ZnAlPS (R3m, no. 160), (11-20) surface plane, t_film = 13.4 Å | r2SCAN+D3(BJ)-ATM | surface formation energy: 0.9 J m-2
silver bismuth telluride Ag5BiTe6 (C2/m, no. 12), neutral antisite tellurium on the silver sublattice (site 1 of 3), 36 atoms per supercell | DFT (r2SCAN) | mean outward relaxation of the nearest neighbours around the defect: 0.057 Å | maximum displacement of a host atom from its unrelaxed position: 0.279 Å
W2Mo8Cr intermetallic (C2/m, no. 12) | DFT (PBEsol) (remark: without LO-TO splitting) | top zone-centre optical mode: 265 cm⁻¹
RbGd2CuS4 (Cmcm), Bi substituting for S (next to 2 Cu), 1 in 16 | DFT (r2SCAN) | theoretical maximum bandgap in the neighbourhood of the Fermi energy: 0.315 eV | theoretical HOMO-LUMO energy gap ΔEHL: 0.000 eV
YScSb2, (001) film, about 8 Å thick ({110} on the underlying cubic axes), with Bi for the outermost Sb | hybrid DFT (HSE06) (remark: doubtful: this k-mesh is coarse for a metal) | work function Φ: 4.0 eV
yttrium niobium nitride YNbN2 (P63/mmc, no. 194) | DFT (PBEsol) | cell volume per atom: 12 Å³/atom
palladium gold bismuth antimonide Pd3AuBi2Sb6 (R-3, no. 148) | hybrid DFT (HSE06) (remark: doubtful: it includes the strain energy of another functional's geometry) | formation enthalpy: -0.3 eV/atom
CaRhSiN (P4/nmm, no. 129), (1 0 0) surface plane, t_film = 5.8 Å | DFT (r2SCAN) | surface formation energy: 1.6 J m-2
silver zinc gallium selenide AgZnGaSe3 (Cm, no. 8), neutral antisite gallium on the silver sublattice, 36 atoms per supercell | DFT (PBEsol) | electronic density of states near the Fermi level (within about 0.4 eV): 0.035 states/eV per atom
Ni4Cu intermetallic (C2/m, no. 12) | DFT (r2SCAN) | electronic density of states near the Fermi level (within about 0.4 eV): 1.070 states/eV per atom | spin polarisation of the electronic states near the Fermi level: -70.59 % | arithmetic mean of the Voigt and Reuss shear moduli: 91.47 GPa | Young's modulus (Voigt–Reuss–Hill average): 238.9 GPa | maximum spin magnetic moment on a single atom: 0.757 Bohr magnetons | Poisson's ratio (Voigt–Reuss–Hill average): 0.306
Ta2VRu5 intermetallic (Pbam, no. 55), (1 0 0) surface plane, t_film = 13.3 Å | PET-OMat-S (machine-learned potential) | surface formation energy: 2.8 J m-2
Ti4Ru2Fe4Ir2Zn3Ga (Fmm2, no. 42) | DFT (r2SCAN) (remark: doubtful: it includes the strain energy of another functional's geometry) | formation energy referenced to the P-4m2 phases of Ti2RuFe2IrGa2 and Ti2RuFe2IrZn2: 3.441 meV/atom
ZrTiIr (C2/m), Y substituting for Zr, 1 in 12 | r2SCAN+SOC | electronic density of states near the Fermi level (within about 0.4 eV): 0.738 states/eV per atom
Ca3Ir2B (C2/c) | DFT (PBEsol) | cell volume per atom: 21 Å³/atom
V8Co intermetallic (I4/mmm, no. 139) | r2SCAN+rVV10 | theoretical E_gap: 0.0 eV
Zr5CN4 (Immm, no. 71), (0 1 0) surface plane, t_film = 9.1 Å | r2SCAN+D3(BJ)-ATM | surface formation energy: 1.8 J m-2
lead cadmium sulfide Pb4CdS5 (Immm, no. 71), neutral vacancy on the lead sublattice (site 2 of 2), 30-atom cell, chemical potentials of the pure elements | MS0 (remark: doubtful: it includes the strain energy of another functional's geometry) | formation enthalpy: 2.1 eV
barium copper tin germanide Ba2Cu4SnGe3 (P-4m2, no. 115), neutral vacancy on the barium sublattice, 30 atoms per supercell | vdW-DF-cx | electronic density of states near the Fermi level (within about 0.4 eV): 0.502 states/eV per atom
Au5Zn4Al intermetallic (P4/mmm, no. 123), (1 1 0) surface plane, t_film = 6.7 Å | DFT (r2SCAN) | surface formation energy: 0.8 J m-2
LaPtAuAl2 intermetallic, (100) thin film, ~9 Å thick, indexed on the ordered crystal's axes, outermost Al replaced by Ga | DFT (PBEsol) | work function Φ: 3.9 eV
nickel germanide Ni3Ge2 (R-3m, no. 166), (0001) surface plane, t_film = 12.2 Å | r2SCAN+rVV10 | work function Φ: 4.8 eV
hafnium niobium vanadium nitride HfNb2VN4 (P3m1, no. 156), neutral vacancy on the nitrogen sublattice (next to 3 Hf and 3 Nb), 32-atom cell, chemical potentials of the pure elements | SCAN (remark: doubtful: it includes the strain energy of another functional's geometry) | formation enthalpy: 3.5 eV
Ba2CuGa3Ge4 (P-4m2), La substituting for Ba, 25% La | DFT (PBEsol) | a-axis length: 4.606 Å | lattice constant c: 9.894 Å | average distance from the dopant site to its 18 nearest neighbors: 3.437 Å | change in average atomic volume: -1.689 %
NiCuAl intermetallic (Cmcm, no. 63), (0 0 1) surface plane, t_film = 3.8 Å | hybrid DFT (HSE06) (remark: doubtful: it includes the strain energy of another functional's geometry) | surface formation energy: 1.9 J m-2